Simulation summary

crystal  symmetry  system  theory  result  measured
RuPdGaAl  Pmmm  Hg substituting for Ga, 1 of 8 replaced  r²SCAN  lattice parameter a 3.110 Å; b lattice parameter 4.228 Å; cell length c 4.229 Å; average bond length at the dopant site (8 nearest neighbors) 2.710 Å; per-atom volume change ΔV/V0 1.652 %  -
LaYRuPd  F-43m  Co substituting for Ru, 1 of 8 replaced  r²SCAN  lattice parameter a 7.048 Å; average bond length at the dopant site (8 nearest neighbors) 3.048 Å; per-atom volume change ΔV/V0 -0.166 %  -
ordered Sr0.5Ca0.5N2  C2  -  GGA-PBEsol  lattice parameter a 6.391 Å; b lattice parameter 4.006 Å; cell length c 6.598 Å  -
Si5C7  Pmm2  P substituting for Si (site 4 of 5), 1 in 20  r²SCAN  lattice parameter a 2.924 Å; b lattice parameter 2.991 Å; cell length c 13.36 Å; average bond length at the dopant site (4 nearest neighbors) 1.797 Å; per-atom volume change ΔV/V0 -0.644 %  -
infinite-layer SrCuO2  -  Pb substituting for Sr, 1 of 8 replaced  GGA-PBEsol  lattice parameter a 3.886 Å; cell length c 3.444 Å; average bond length at the dopant site (8 nearest neighbors) 2.637 Å; per-atom volume change ΔV/V0 0.665 %  -
Ba3Ta2O7  I4/mmm  Y substituting for Ta, 1 of 4 replaced  r²SCAN  lattice parameter a 4.167 Å; cell length c 21.71 Å; average bond length at the dopant site (6 nearest neighbors) 2.213 Å; per-atom volume change ΔV/V0 4.390 %  -
Rh3CoNi3Al7  P1  -  r²SCAN  lattice parameter a 4.164 Å; b lattice parameter 5.069 Å; cell length c 8.723 Å  -
V3Fe3Al2  R3m  -  r²SCAN  lattice parameter a 4.080 Å; cell length c 20.11 Å  -
Bi2O2Se (bismuth oxyselenide)  I4/mmm  Ru substituting for Bi, Ru doping level: 3.85%  r²SCAN  lattice parameter a 3.886 Å; cell length c 12.30 Å; average bond length at the dopant site (4 nearest neighbors) 2.326 Å; per-atom volume change ΔV/V0 -0.203 %  -
GaAs (gallium arsenide)  Cmc2_1  -  r²SCAN  lattice parameter a 3.994 Å; b lattice parameter 6.917 Å; cell length c 6.588 Å; calculated density 5.279 g/cm3; avg. NN distance rNN 2.451 Å; average distance between As and its 4 nearest neighbours 2.454 Å  GaAs (zincblende, F-43m): density 5.32 g/cm³ (300 K)
Sc2AlN3  P2_1/m  -  r²SCAN  lattice parameter a 5.348 Å; b lattice parameter 3.082 Å; cell length c 7.550 Å; calculated density 4.241 g/cm3; avg. NN distance rNN 2.141 Å; β (conventional cell) 90.50 °  -
Ti2RhC  R-3m  N substituting for C, 1 of 7 replaced  r²SCAN  lattice parameter a 2.983 Å; cell length c 19.64 Å; average bond length at the dopant site (6 nearest neighbors) 2.097 Å; per-atom volume change ΔV/V0 -0.487 %  -